Computed values

[DFT (r2SCAN)] Fe2Co3Si in Cmmm: width of the hyperbolic energy window = 0.00 eV, chroma C* = 1, L* = 77, CIELAB red–green component = 0.00, b* (yellowness/blueness) = -1, plasma energy (minimum over polarisation directions) = 5.24 eV
[DFT (r2SCAN)] Y5Mg4Ru4 in I4/mmm: atomic volume = 21.6 Å^3/atom
[G0W0@r2SCAN] CaPd2Si in Pnma: hot-electron lifetime at 2 eV (G0W0) = 7.9 fs, G0W0 electron inelastic mean free path at 2 eV = 3.0 nm, G0W0 electron inelastic mean free path at 5 eV = 0.7 nm, inelastic lifetime τ of 2 eV holes in the G0W0 approximation = 9.0 fs, inelastic mean free path (IMFP) of 2 eV holes from G₀W₀ = 1.3 nm
[DFT (r2SCAN)] Y4Ge2N(110) surface in I4/mmm: surface formation energy = 1.09 J/m^2
[DFT (r2SCAN)] Ni7Zn2Ga3(013) surface in Fmmm, spin polarization neglected: workfunction = 4.88 eV
[DFT (r2SCAN)] Li4Sn(01-15) surface in R-3m: workfunction = 3.08 eV
[anisotropic Eliashberg theory in r2SCAN] Sc2RhIn in P4/mmm: anisotropic Eliashberg Tc with the r2SCAN functional (incl. SOC correction, if any) = 4.1 K
[DFT (r2SCAN)] AgZn2InTe4 in I-42m: BTE-calculated LTC along the a axis at 300 K using r2SCAN = 3.87 W/(m K), r2SCAN lattice thermal conductivity κL in the b direction at 300 K from the phonon Boltzmann equation = 3.87 W/(m K), c-axis κ_lat at 300 K from first-principles Boltzmann transport (r²SCAN) = 3.63 W/(m K), phonon mean free path at which the normalized cumulative κL reaches 0.5 (BTE with r2SCAN, T = 300 K) = 108.9 nm, average LTC at 300 K excluding isotope scattering, from r2SCAN Boltzmann transport calculations = 3.82 W/(m K), 4ph share of heat-carrying phonon scattering at T = 300 K in r2SCAN = 21.2 %
[r2SCAN with independent particles and HSE06's gap, where absorption reaches 1 per μm] phenacite-type trigermanium tetranitride (remark: 0.35 eV above the gap): photon energy at which the absorption coefficient reaches 1 μm⁻¹ = 4.10 eV
[DFT (r2SCAN)] Ca2BiScO6 in P21/c: calculated density = 5.56 g cm⁻³, E_hull (compound itself excluded from the hull) = -25 meV atom⁻¹, cohesive energy per atom = 5.44 eV atom⁻¹
[DD-r2SCANH] anhydrite (CaSO4) in Cmcm: calculated energy band gap = 10.61 eV
[DFT (r2SCAN)] Ce3Pt8Au in R3m (remark: the magnetic order is undecided): net magnetization = 0.23 Bohr magnetons per atom
[r2SCANh] PrGaO3 in Pnma (remark: without LO-TO splitting): top zone-centre optical mode = 719 cm⁻¹
[anisotropic Eliashberg theory in r2SCAN] Ho5ZnSe4 in I4/m: anisotropic Eliashberg Tc with the r2SCAN functional (incl. SOC correction, if any) = 0.0 K
[DFT (r2SCAN)] Ti4TaOs in C2/m: bulk modulus = 164 GPa
[r2SCAN+U] GaVO4 in C2/m: atomic volume = 11.7 Å^3/atom